DFT results

## Zn3BeTe4 (space group P-43m), N on Te's site
r2SCAN, against HSE06's band edges results
defect's donor level, below the conduction-band bottom: 2.72 eV
defect's acceptor level, above the valence-band top: 0.09 eV
defect's deepest level, from the nearer band edge: 0.09 eV

## Bi2 Pb1 Tl1 (space group P4/mmm)
r2SCAN results
volume: 31.6 Å³/atom

## olivine LiMnPO4, element: Li
HSE06 results
mean voltage for removing all the Li, by HSE06: 3.67 V

## cubic CsGeBr3 (space group Pm-3m)
r2SCAN results
energy of formation: -1.22 eV/atom

## half-Heusler LiCdSb
r2SCAN+rVV10 results
density: 5.45 g/cm³
cohesive energy: 2.37 eV/atom

## Mo1 Na1 O3 (space group Pm-3m)
PBEsol results
width W of the frontier d bands: 4.03 eV
strongest hopping in the frontier d bands: 0.447 eV
spread of the frontier d orbitals' levels: 0.00 eV
repulsion U in the frontier d bands by constrained RPA: 2.8 eV
Hund's coupling J in the frontier d bands by constrained RPA: 0.29 eV
ratio U/W of the frontier d bands by constrained RPA: 0.70

## zinc-blende GaSb (space group F-43m)
r2SCAN+rVV10 results
net moment: 0.00 μB/atom

## cubic SrNbO3, thickness: 50
FDTD results
share of daylight passed: 83.5 %
share of sunlight's power passed: 54.1 %
selectivity: 1.54

## SrLaCuMnO6 (space group Cm)
r2SCAN results
density: 6.46 g/cm³
energy above competing phases: 42 meV/atom
cohesive energy: 5.40 eV/atom

## KMoO3 (space group Pm-3m)
PBEsol results
ratio of the cost of moving an electron between two ions to its orbitals' spread by hopping: 0.52

## perovskite KNiF3 (space group Pm-3m)
PBEsol results
width W of the frontier d bands: 2.39 eV
strongest hopping in the frontier d bands: 0.333 eV
spread of the frontier d orbitals' levels: 0.82 eV
repulsion U in the frontier d bands by constrained RPA: 8.3 eV
Hund's coupling J in the frontier d bands by constrained RPA: 0.65 eV
ratio U/W of the frontier d bands by constrained RPA: 3.48

## Eu1 Li1 N1 (space group P42/mmc), valence: 2
PBEsol results
repulsion U of the 4f shell by constrained occupation: 6.40 eV